MgAuGa (space group Pnma), (110) surface by r²SCAN -> specific surface energy 0.91 J/m2